{"formula": "reaction between adsorbed H2O and one oxygen adatom forming 2 surface-bound OH species on the (111) face of rhodium", "xc": "r2SCAN+rVV10//rev-vdW-DF2", "remark": "the same calculation in rev-vdW-DF2 missed its lab check; a lower minimum lies just before the saddle; the slab's lower magnetic state isn't used", "activation barrier from the separately adsorbed reactants [eV]": 0.37}
{"formula": "reaction Ir(hfac)(CO)2* + H* → Ir(CO)2* + Hhfac* on Ir(111)", "case": "Hhfac: hexafluoroacetylacetone (enol), hfac: hexafluoroacetylacetonate", "xc": "rev-vdW-DF2", "remark": "this method missed its lab check; the saddle is only one stage's, and another may be higher; DFT didn't follow the whole path", "activation barrier from the separately adsorbed reactants [eV]": 1.01}
{"formula": "the reaction AlI* + H* → Al* + HI* on Mo(111)", "xc": "rev-vdW-DF2", "remark": "this method missed its lab check; only an estimate, as no saddle converged", "activation barrier from the separately adsorbed reactants [eV]": 2.11}
{"formula": "reaction step from RuCl2(CO)3* and AlH3* to RuCl(CO)3* and AlH3Cl* on the Ru(0001) facet", "xc": "r2SCAN+rVV10//rev-vdW-DF2", "remark": "the same calculation in rev-vdW-DF2 missed its lab check; the saddle has no imaginary mode on a rigid slab; the saddle is mainly another motion than the bond's breaking", "activation barrier from the separately adsorbed reactants [eV]": 0.29}